Relaxed structures from a DFT study of the reaction H2* → 2 H* on Mo(110) precovered with 12.5 NH per nm²

They can include metastable forms and reference structures, such as a clean host or a free molecule. Learned potentials proposed many of the starting structures, and made any amorphous part.

A slab (H14Mo64N14), relaxed in rev-vdW-DF2 with the first 32 atoms held:
92
Lattice="10.9074 0 0 -3.6358 10.2836 0 0 0 22.5" pbc="T T F"
Mo 0 0 6
Mo 2.727 0 6
Mo 5.454 0 6
Mo 8.181 0 6
Mo -0.909 2.571 6
Mo 1.818 2.571 6
Mo 4.545 2.571 6
Mo 7.272 2.571 6
Mo -1.818 5.142 6
Mo 0.909 5.142 6
Mo 3.636 5.142 6
Mo 6.363 5.142 6
Mo -2.727 7.713 6
Mo 0 7.713 6
Mo 2.727 7.713 6
Mo 5.454 7.713 6
Mo 0.909 1.285 8.226
Mo 3.636 1.285 8.226
Mo 6.363 1.285 8.226
Mo 9.089 1.285 8.226
Mo 0 3.856 8.226
Mo 2.727 3.856 8.226
Mo 5.454 3.856 8.226
Mo 8.181 3.856 8.226
Mo -0.909 6.427 8.226
Mo 1.818 6.427 8.226
Mo 4.545 6.427 8.226
Mo 7.272 6.427 8.226
Mo -1.818 8.998 8.226
Mo 0.909 8.998 8.226
Mo 3.636 8.998 8.226
Mo 6.363 8.998 8.226
Mo 2.708 0.052 10.442
Mo 7.296 2.49 10.425
Mo 6.39 5.074 10.435
Mo 5.481 7.649 10.446
Mo -2.701 7.7 10.443
Mo 2.739 7.708 10.444
Mo -3.606 10.244 10.432
Mo 4.571 10.212 10.439
Mo -0.859 2.526 10.474
Mo 1.797 2.619 10.478
Mo 4.547 2.566 10.481
Mo -1.769 5.123 10.491
Mo 3.642 5.149 10.454
Mo 0.886 5.172 10.537
Mo -0.004 7.744 10.466
Mo 1.814 10.268 10.482
Mo 8.288 3.455 12.631
Mo 7.369 6.061 12.649
Mo 9.245 0.865 12.653
Mo 6.498 1.184 12.749
Mo 3.698 1.452 12.708
Mo 6.5 8.609 12.67
Mo 3.736 8.882 12.748
Mo 0.931 9.189 12.698
Mo -1.873 9.43 12.715
Mo 0.883 1.768 12.8
Mo 5.581 3.758 12.758
Mo 2.8 4.005 12.76
Mo 4.634 6.313 12.758
Mo 1.849 6.6 12.773
Mo -1.002 6.846 12.769
Mo -0.068 4.343 12.964
N 0.046 0.031 13.739
N 9.87 2.568 13.704
N 8.932 5.127 13.718
N -2.719 7.747 13.75
N 7.803 0.225 13.991
N 4.944 0.479 13.972
N 6.889 2.794 14.003
N 4.08 3.022 13.99
N 5.969 5.377 14.006
N 3.151 5.636 14.014
N 5.066 7.947 13.994
N 2.2 8.239 13.984
N 1.371 3.358 14.08
N 0.389 6.046 14.093
H 9.89 2.524 14.734
H 8.915 5.177 14.747
H 8.124 7.77 14.78
H 7.269 10.271 14.769
H 7.823 0.189 15.018
H 5.022 0.477 14.995
H 6.93 2.78 15.029
H 4.138 2.972 15.014
H 5.99 5.362 15.033
H 3.176 5.599 15.04
H 5.071 7.91 15.021
H 2.217 8.252 15.011
H 1.542 3.381 15.094
H 0.497 6.077 15.116
